Calculated properties

LaAl$_4$AgS$_8$ (R3m, #160) by PBEsol -> formation energy -1.2 eV per atom
MgYAu$_2$Hg$_2$ (P$\bar{3}$m1, #164), in the MgYAu$_2$Zn$_2$ lattice by HSE06 -> computed band gap 0.0 eV
AlB$_3$N$_4$ (Pm, #6) by rev-vdW-DF2 -> volume 8 Å³ per atom
Pb$_3$ZnSe$_4$ (P4/mmm, #123) by PET-OMat-S (machine-learned potential) -> shear modulus (Hill average) 22.36 GPa, Young's modulus (Hill average) 57.51 GPa, elastic constant C11 74.09 GPa, elastic constant C12 43.76 GPa, elastic constant C13 14.84 GPa, elastic constant C33 108.0 GPa
ZnYAl$_4$ (Immm, #71) by rVV10 (remark: doubtful: it includes the strain energy of another functional's geometry) -> formation energy -0.2 eV per atom
Pb2Ag2SeTeF2 (P4mm) by PBE0 -> computed smallest direct gap 2.690 eV
FrLaO$_2$ (P6$_3$/mmc, #194) by PET-MAD-S 1.6 (machine-learned potential) -> lowest optical phonon at the zone centre (negative if imaginary) 33.20 cm⁻¹
In$_2$GeS (I$\bar{4}$2d, #122) by r2SCAN (remark: doubtful) -> hole mass (harmonic mean over directions) 0.095 m_e